Simulation summary

Crystal	Symmetry	Case	Functional	Remark	Result	lab value
BiO2	C2/c	-	r2SCAN+D3(BJ)	-	calculated band gap 1.65 eV	optical gap = 2.0 eV (monoclinic, powder, UV-Vis diffuse reflectance)
AlGa5Mg6	Immm	(0 0 1) surface plane, film thickness 6.4 Å	DFT (PBEsol)	doubtful	density of states within about 0.2 eV of the Fermi level 0.390 states/eV per atom	-
BiLaBa	I4/mmm	neutral lanthanum vacancy defect, cell size N_atoms = 30	DFT (PBEsol)	-	density of states within about 0.4 eV of the Fermi level 1.077 states/eV per atom	-
Al2Ga3BAs6	C2	-	r2SCAN+rVV10	-	energy of formation -0.37 eV per atom	-
Cs2GeAs2	Ibam	neutral Cs vacancy, 30-atom cell, from the pure elements	PET-OMat-S (machine-learned potential)	-	defect formation energy 1.37 eV	-
SrAg4In8	C2/m	neutral In vacancy (14-fold site), 26-atom cell	r2SCAN+SOC	-	density of states within about 0.4 eV of the Fermi level 0.330 states/eV per atom	-
SnGe5S3Te3	P1	I substituting for Te (site 3 of 3), 1 in 12	DFT (PBEsol)	-	lattice constant a 4.028 Å; lattice constant b 6.769 Å; lattice constant c 11.18 Å; mean distance from the doped site to its 6 nearest neighbours 3.068 Å; change in volume per atom -0.393 %	-
FeSi2	P4/mmm	(0 0 1) surface plane, film thickness 5.1 Å	DFT-LDA	-	calculated band gap 0.00 eV	bulk FeSi2 (β, Cmce): band gap = 0.87 eV (pseudo-direct, approximate)